Calculated properties

VRuO5 (space group C2/c, no. 15) (double counting: following, kelvin: 600) was studied in PBEsol+DMFT at 600 K, paramagnetic, where its paramagnet's gap by DMFT equals 0.0 eV, its paramagnet's largest lasting local moment along one axis by DMFT equals 1.0 μB and its largest instantaneous local moment along one axis by DMFT equals 1.89 μB.